Task: estimate the r2SCAN+rVV10 result for trigonal ordered Mg0.5Cd0.5Te (P3m1).
Answer: calculated direct band gap 1.85 eV and calculated band gap with SOC 1.60 eV